Computed values

## a single Mn adatom on bare TiC(100)
r2SCAN+rVV10 results
remark: this method missed its lab check on metal adatoms; functionals disagree on its spin
adsorption energy from the free atom (negative if bound): -1.994 eV